Calculated properties

compound, case, functional, remark, result
a-Ga-Zn-O (cation ratio Ga:Zn = 1:1), "Ga atom (neighbours O at 1.86, 1.86 and 1.94 Å; nearest metal Ga at 3.07 Å; 1.73 Å from the defect) with the most spin in its sphere at an O vacancy (charge +1; the missing O was bonded to 2 Ga and 1 Zn; nearest metals Ga at 1.7 Å, Ga at 2.9 Å, Zn at 3.0 Å, Ga at 3.0 Å and Ga at 3.7 Å)", LAK on r²SCAN geometries, not checked against measurements; a learned potential made the glass; the isotropic part lacks core polarization; this form is never the stable one in HSE06, isotropic ⁶⁹Ga hyperfine coupling 3565 MHz; principal ⁶⁹Ga hyperfine value (smallest in size) 3480 MHz; principal ⁶⁹Ga hyperfine value (middle in size) 3480 MHz; principal ⁶⁹Ga hyperfine value (largest in size) 3733 MHz
Pca21-phase Hf₀.₅Zr₀.₅O₂ with silicon on 3.12% of its cation sites and charge-uncompensated vacancies on 1.56% of its O sites, "fully relaxed, single Zr₁₆Hf₁₅SiO₆₃ SQS", r²SCAN+rVV10, -, effective coordination number of Si 2.9; mean bond length of Si 1.777 Å; effective coordination number of Hf 6.7; mean bond length of Hf 2.127 Å; effective coordination number of Zr 6.7; mean bond length of Zr 2.144 Å
amorphous HfO₂ surface bearing 6.7 OH groups per nm², "reaction C5H13O3Si* + H2 → C5H14O3Si + H* at a full inhibitor layer of trimethoxy(propyl)silane (bound by Si(nPr)(OMe)3 + H* → SiC5H13O2* + CH4O; 2.5 per nm²), 1.19 nm² surface unit cell, gas-phase pressure of 10 Pa", transition-state theory on ωB97M-V//r²SCAN+rVV10, "r2SCAN+rVV10 missed its lab check on layers' densities and losses; a higher saddle may lie on the way; an approximate top, which may be no true saddle; an unconfirmed saddle; one patch of a glass that a learned potential made; the loss may only thin the layer; the reference surface relaxed to a lower form; the saddle may be that of another motion; with estimated vibrations", "log10 of the net rate per site in s⁻¹, ignoring competing reactions (150 °C) -21.7; log10 of the net rate per site in s⁻¹, ignoring competing reactions (250 °C) -15.5; log10 of the net rate per site in s⁻¹, ignoring competing reactions (350 °C) -11.6; log10 of the net rate per site in s⁻¹, ignoring competing reactions (450 °C) -9.4"
amorphous In-Ga-Zn oxide (In:Ga:Zn = 3:1:2), "O atom (bonded to 1 In, 1 Ga and 1 Zn; 2.91 Å from the defect) at interstitial H (charge +1; as a hydroxyl; nearest metals Ga at 2.4 Å, In at 2.6 Å, In at 2.6 Å, Zn at 2.7 Å and In at 2.8 Å)", HSE06 on r²SCAN geometries, such values missed their lab check; a learned potential made the glass, quadrupole coupling C_Q of ¹⁷O -3.22 MHz